First-principles data

With r2SCAN+rVV10, we obtain for tetragonal HoCoGa3Ge (I4mm) a mass per unit volume of 8.32 g cm⁻³, a signed distance to the hull of all other phases (positive above) of 14 meV atom⁻¹ and a DOS at the Fermi level of 0.24 per eV per atom.

Calculations on cubic Mg7Sc16CrO32 (P-43m) with r2SCAN yield a mass per unit volume of 3.60 g cm⁻³, a signed distance to the hull of all other phases (positive above) of 70 meV atom⁻¹ and a cohesive energy of the solid of 6.55 eV per atom.

With r2SCAN, we obtain for Heusler Co2TiSn a mass per unit volume of 8.50 g cm⁻³, a signed distance to the hull of all other phases (positive above) of -68 meV atom⁻¹, a cohesive energy of the solid of 4.72 eV per atom and a DOS at the Fermi level of 0.21 per eV per atom. Experimentally, it has a density of 8.49 g/cm³ (AlCu2Mn type, X-ray density).

Calculations on MgGa2SnN4 (Pmn21) with r2SCAN+rVV10 yield a mass per unit volume of 5.61 g cm⁻³ and a cohesive energy of the solid of 4.41 eV per atom.

With r2SCAN, we obtain for orthorhombic Ba5Bi3O11 (Amm2) a mass per unit volume of 7.05 g cm⁻³, a signed distance to the hull of all other phases (positive above) of 75 meV atom⁻¹, a cohesive energy of the solid of 4.64 eV per atom and a DOS at the Fermi level of 0.03 per eV per atom.

Calculations on trigonal Zr6C2N (P-3m1) with r2SCAN yield a mass per unit volume of 6.30 g cm⁻³, a signed distance to the hull of all other phases (positive above) of 39 meV atom⁻¹, a cohesive energy of the solid of 6.95 eV per atom and a DOS at the Fermi level of 0.43 per eV per atom.

With r2SCAN+rVV10, we obtain for monoclinic HgBe2Te3 (Cc) a mass per unit volume of 6.44 g cm⁻³, a signed distance to the hull of all other phases (positive above) of 25 meV atom⁻¹ and a cohesive energy of the solid of 3.01 eV per atom.

With r2SCAN, we obtain for PrNiSi2 (Cmcm) a mass per unit volume of 6.08 g cm⁻³, a signed distance to the hull of all other phases (positive above) of -33 meV atom⁻¹ and a DOS at the Fermi level of 0.41 per eV per atom.